First-principles data

r2SCAN+rVV10 gives HgCd2AsAt3 (Pmm2) a crystallographic density D_x of 6.98 g/cm³.

r2SCAN gives Fe6Rh2N (No. 139) a crystallographic density D_x of 8.43 g/cm³, a decomposition energy (negative if stable) of 128 meV per atom, an atomisation energy per atom of 4.89 eV atom⁻¹ and an electronic DOS g(E_F) of 0.49 per eV per atom.